First-principles data

Within rev-vdW-DF2, H2O on Ru(0001) + 1.9 chd/nm² precoverage (1.59 nm² cell, chd: 1,3-cyclohexadiene) is found to have a closest O(ads)–Ru(surf) contact of 2.39 Å and an O–H bond length in the adsorbate of 0.99 Å.